DFT results

[PBE] trigonal SnSi5C6 (P3m1): hole mass (harmonic mean over directions) = 0.569 m_e